{"compound": "Pb3CdTe2S2", "space_group": "Pmmm", "method": "PBEsol", "remark": "doubtful: the cell and its end members may not have kept one structure", "energy relative to the composition-weighted average of Pb3CdS4 and Pb3CdTe4 in their Pmmm forms [meV atom⁻¹]": 115.1}
{"compound": "Pb3CdTe3S", "space_group": "Pmmm", "method": "PBEsol", "remark": "doubtful: the cell and its end members may not have kept one structure", "energy relative to the composition-weighted average of Pb3CdS4 and Pb3CdTe4 in their Pmmm forms [meV atom⁻¹]": 21.45}